At the DFT-PBEsol level, NbW3 (Immm) shows an atomic volume of 16.0 Å³/atom.
At the vdW-DF-cx level, a (100)-oriented surface of Zn<sub>2</sub>NBr (Pna2<sub>1</sub>) (film thickness 15.5 Å) shows an E<sub>vac</sub> − E<sub>CBM</sub> of 4.05 eV.
According to OFR2, a (001)-oriented surface of MoNi<sub>3</sub> (Pmmn) (film thickness 4.4 Å) has a density of electronic states g(E) within roughly 0.2 eV on either side of the Fermi level of 0.733 states/eV per atom.
At the HSE12s level, Y<sub>4</sub>HfN<sub>5</sub> (I4/m) shows a density of electronic states g(E) within roughly 0.2 eV on either side of the Fermi level of 0.124 states/eV per atom.